[the study of doping limits (r2SCAN, against HSE06's band edges)] DyIn3O6 (Ia-3): E_F − E_V at the p-type doping limit = 1.02 eV, depth of the n-type pinning level below the bottom of the conduction band = -1.27 eV
[the study of doping limits (r2SCAN, against HSE06's band edges)] CuScW2O8 (C2/c): E_F − E_V at the p-type doping limit = 0.11 eV, depth of the n-type pinning level below the bottom of the conduction band = 1.14 eV
[the study of doping limits (r2SCAN, against HSE06's band edges)] Al4SiC4 (Pnnm): E_F − E_V at the p-type doping limit = 1.12 eV, depth of the n-type pinning level below the bottom of the conduction band = 0.52 eV, min(n-type doping limit below CBM, p-type doping limit above VBM) = 0.52 eV
[the study of doping limits (r2SCAN, against HSE06's band edges)] cadmium pyrotantalate (Cd2Ta2O7) (Fd-3m): E_F − E_V at the p-type doping limit = 1.60 eV, depth of the n-type pinning level below the bottom of the conduction band = -0.31 eV
[the study of doping limits (r2SCAN+rVV10, against HSE06's band edges)] NaMg2InTe4 (Pmn2_1): E_F − E_V at the p-type doping limit = 1.03 eV, depth of the n-type pinning level below the bottom of the conduction band = 0.80 eV, min(n-type doping limit below CBM, p-type doping limit above VBM) = 0.80 eV
[the study of doping limits (r2SCAN, against HSE06's band edges)] RbBiO3 (R-3): E_F − E_V at the p-type doping limit = 1.83 eV
[the study of doping limits (r2SCAN+rVV10, against HSE06's band edges)] SiS2 (C2/c): E_F − E_V at the p-type doping limit = -0.56 eV, depth of the n-type pinning level below the bottom of the conduction band = -0.89 eV, larger of the doping-limit offsets E_C − E_lim(n) and E_lim(p) − E_V = -0.56 eV
[the study of doping limits (r2SCAN+rVV10, against HSE06's band edges)] TaNF2 (Pnma): E_F − E_V at the p-type doping limit = 2.20 eV, depth of the n-type pinning level below the bottom of the conduction band = 0.08 eV
[the study of doping limits (r2SCAN, against HSE06's band edges)] NaAg3Ti2O6 (C2/m): E_F − E_V at the p-type doping limit = 0.74 eV, depth of the n-type pinning level below the bottom of the conduction band = 0.98 eV
[the study of doping limits (r2SCAN, against HSE06's band edges)] InGaAl2N4 (I-42m): E_F − E_V at the p-type doping limit = 0.12 eV, depth of the n-type pinning level below the bottom of the conduction band = -1.04 eV
[the study of doping limits (r2SCAN, against HSE06's band edges)] Pm2Y2O5Se (P-3m1): E_F − E_V at the p-type doping limit = 0.27 eV, depth of the n-type pinning level below the bottom of the conduction band = -0.43 eV
[the study of doping limits (r2SCAN, against HSE06's band edges)] B2AsP (Pmc2_1): E_F − E_V at the p-type doping limit = -1.28 eV, depth of the n-type pinning level below the bottom of the conduction band = -0.38 eV
[the study of doping limits (r2SCAN, against HSE06's band edges)] InGa2Sb3 (Cmc2_1): E_F − E_V at the p-type doping limit = -0.92 eV, depth of the n-type pinning level below the bottom of the conduction band = -0.42 eV
[the study of doping limits (r2SCAN, against HSE06's band edges)] La3Cu3As4 (I-43d): E_F − E_V at the p-type doping limit = -0.56 eV, depth of the n-type pinning level below the bottom of the conduction band = 0.98 eV
[the study of doping limits (r2SCAN, against HSE06's band edges)] Bi2Mg4O9 (P-3c1): E_F − E_V at the p-type doping limit = 1.42 eV
[the study of doping limits (r2SCAN, against HSE06's band edges)] La2ZnO4 (P4_2/ncm): E_F − E_V at the p-type doping limit = -0.21 eV